Calculated properties

The reaction [C2H2N3]* + HfCl4 → Cl* + [C2H2N3]HfCl3 at a full inhibitor layer of 1,2,4-triazole (bound by triazole + OH* → C2H2N3* + H2O; 3.4 per nm²) on amorphous SiO2 with 4.1 OH per nm² (1.45 nm² cell, gas at 10 Pa) was studied in transition-state theory on HSE06-D3(BJ)//r2SCAN+rVV10 (remark: not checked against measurements; one patch of a glass that a learned potential made; the slab has a lower form; with estimated vibrations), where its Arrhenius activation energy of desorption of the gaseous product (250 °C) equals 1.00 eV and its log10 of the rate constant of desorption of the gaseous product in s⁻¹ (250 °C) equals 9.5.